DFT results

Compound  Symmetry  System  Method  Remark  Result  measured
Hg<sub>3</sub>Se<sub>2</sub>Te  Pmm2, orthorhombic  mercury-site indium (InHg) (site 4 of 4), 1/12 substitution  r2SCAN meta-GGA  -  a 4.492 Å; unit cell dimension b 13.50 Å; lattice constant c 6.297 Å; average of the 4 shortest interatomic distances from the doping site 2.659 Å; change in average atomic volume 1.098 %  -
Ga<sub>3</sub>Pt<sub>4</sub>Sr<sub>2</sub>Si  C222, orthorhombic  gallium-site germanium (GeGa) (4-fold site), 1/9 substitution  r2SCAN meta-GGA  doubtful: a reported test of magnetic order or of stability may not show what is said of it  a 5.940 Å; unit cell dimension b 6.547 Å  -
Sn<sub>3</sub>Pb<sub>4</sub>S<sub>2</sub>Te<sub>5</sub>  P1, triclinic  tin-site aluminum (AlSn) (next to 3 S and 3 Te), 1/6 substitution  DFT (PBEsol)  -  a 4.416 Å; unit cell dimension b 9.819 Å; lattice constant c 10.76 Å; average of the 6 shortest interatomic distances from the doping site 2.840 Å; change in average atomic volume -0.474 %  -
Ta2Pd  Fmmm  Mo substituting for Ta, 1 in 18  r2SCAN meta-GGA  -  a 3.615 Å; unit cell dimension b 4.286 Å; lattice constant c 12.89 Å; average of the 12 shortest interatomic distances from the doping site 2.876 Å; change in average atomic volume -0.534 %  -
TiFeBiSrO<sub>6</sub>  R3, rhombohedral  -  r2SCAN meta-GGA  not the ground state  a 5.585 Å; lattice constant c 13.74 Å  -
ZrS  P4/nmm  Cl substituting for S, 1 in 16  r2SCAN meta-GGA  -  a 3.593 Å; lattice constant c 5.602 Å; average of the 6 shortest interatomic distances from the doping site 2.802 Å; change in average atomic volume 0.505 %  -
Gd2Mo3O12  P-421m  Cl substituting for O (site 3 of 4), 1 in 24  DFT (PBEsol)  -  a 7.431 Å; lattice constant c 10.61 Å; average nearest-neighbor distance at the doped site 2.302 Å; change in average atomic volume 0.250 %  -
CaIr2In7  I4/mmm  -  r2SCAN meta-GGA  -  a 4.588 Å; lattice constant c 21.65 Å  -
AlB2-type ZrB<sub>2</sub>  -  zirconium-site zinc (ZnZr), 1/8 substitution  r2SCAN meta-GGA  -  a 3.142 Å; lattice constant c 3.577 Å; average of the 12 shortest interatomic distances from the doping site 2.545 Å; change in average atomic volume -0.917 %  -
beta-CuCNS  P6<sub>3</sub>mc, hexagonal  -  r2SCAN meta-GGA  -  a 3.789 Å; lattice constant c 10.91 Å  a = 3.856, c = 10.97 Å (β, 2H, single crystal, X-ray diffraction)
wurtzite-derived ZnSiN<sub>2</sub>  -  silicon-site niobium (NbSi), 1/8 substitution  HSE06 hybrid DFT  -  a 5.341 Å; unit cell dimension b 6.291 Å; lattice constant c 5.069 Å; average of the 4 shortest interatomic distances from the doping site 1.983 Å; change in average atomic volume 3.385 %  -
SnCu<sub>2</sub>Te<sub>3</sub>  Cm, monoclinic  tin-site iridium (IrSn), 1/5 substitution  r2SCAN meta-GGA  -  a 7.451 Å; unit cell dimension b 12.82 Å; lattice constant c 4.344 Å; average of the 4 shortest interatomic distances from the doping site 2.552 Å; change in average atomic volume -2.640 %  -
MoGa3  P42/mnm  Li substituting for Ga (3-fold site), 1 in 24  r2SCAN meta-GGA  -  a 6.497 Å; lattice constant c 7.322 Å; average of the 3 shortest interatomic distances from the doping site 2.817 Å; change in average atomic volume -0.283 %  -
InAu<sub>2</sub>Ca  Fm-3m, cubic  -  r2SCAN meta-GGA  -  a 6.981 Å  -
Sn<sub>2</sub>VTa<sub>5</sub>  P-4m2, tetragonal  -  r2SCAN meta-GGA  -  a 5.264 Å; lattice constant c 5.204 Å  -
1T-PtSe<sub>2</sub>  P-3m1, trigonal  platinum-site rhenium (RePt), 1/9 substitution  r2SCAN+rVV10  -  a 3.714 Å; lattice constant c 5.429 Å; average of the 6 shortest interatomic distances from the doping site 2.540 Å; change in average atomic volume 1.463 %  -